## CsCdTlF4 in I4mm
DFT-HSE06 results
formation energy from the elements: -2.30 eV atom⁻¹

## V<sub>2</sub>Ni<sub>3</sub>Pd in No. 25
DFT-PBEsol results
bulk elastic modulus: 231 GPa

## Lu<sub>2</sub>HfO<sub>5</sub> in No. 63
DFT-r2SCAN results
formation energy from the elements: -3.82 eV atom⁻¹

## Li2PtO3 in C2/m, at 10 GPa
DFT-r2SCAN results
longest O bond length in the first coordination shell: 2.095 Å
relative change in volume ΔV/V<sub>0</sub>: -7.054 %

## InSbS<sub>3</sub> in No. 36, under uniaxial strain of -2.4% in the [010] direction
PBEsol+D3(BJ) results
mean atomic volume: 21.8 Å³ per atom

## Al<sub>3</sub>P<sub>2</sub>As in No. 119, pressure: 3 GPa
DFT-r2SCAN results
mean atomic volume: 20.6 Å³ per atom

## ScBiS<sub>2</sub> in No. 15
DFT-r2SCAN results
mean atomic volume: 24.8 Å³ per atom

## SrPtPdGa2 in I-4m2
DFT-PBEsol results
formation energy from the elements: -0.76 eV atom⁻¹

## Y<sub>2</sub>GeBr<sub>2</sub> in No. 166
HSE06+D3(BJ) results
calculated minimum vertical band gap: 1.029 eV
reciprocal of the direction-averaged inverse hole effective mass: 0.491 m_e

## YLuAl₆ in P6̄m2, #187
PET-OMat-S (machine-learned potential) results
elastic stiffness constant C<sub>44</sub>: 59.35 GPa
Poisson's ratio from the Hill-averaged bulk and shear moduli: 0.285
longitudinal wave velocity of the polycrystalline aggregate: 5.057 km/s
transverse sound velocity v<sub>t</sub> of the polycrystalline aggregate: 2.774 km/s
θ<sub>D</sub> from the mean sound velocity: 343.2 K

## ordered AlP<sub>0.5</sub>As<sub>0.25</sub>Sb<sub>0.25</sub> in No. 160
DFT-r2SCAN results
calculated energy band gap: 0.52 eV

## GaAl<sub>2</sub>N<sub>3</sub> in No. 164, pressure: 12 GPa
PET-OMat-S (machine-learned potential) results
average lattice thermal conductivity at 300 K: 23.60 W/m-K
phonon thermal conductivity perpendicular to the c-axis at 300 K: 25.31 W/m-K
c-axis component of the lattice thermal conductivity tensor at 300 K: 20.18 W/m-K
direction-averaged lattice contribution to the thermal conductivity at 300 K with every element isotopically pure: 23.87 W/m-K